Computed values

r2SCAN+rVV10 gives InGaS3 (space group P1) a Ga–S nearest-neighbor distance of 2.21 Å and an In–S nearest-neighbor distance of 2.45 Å.